Calculations on the reaction IrCp(CO)2(g) + SiHCl3(g) + 3/2 H2(g) → IrSi(s) + CpH(g) + 2 CO(g) + 3 HCl(g) with r2SCAN+rVV10//rev-vdW-DF2 (remark: this method missed its lab check, putting depositions too far uphill) yield a reaction energy without zero-point or thermal corrections of 2.20 eV, a Gibbs free energy of reaction at 200 °C and 1 bar partial pressure of each gas of 0.39 eV, a Gibbs free energy of reaction at 300 °C and 1 bar partial pressure of each gas of 0.03 eV and a Gibbs free energy of reaction at 400 °C and 1 bar partial pressure of each gas of -0.33 eV.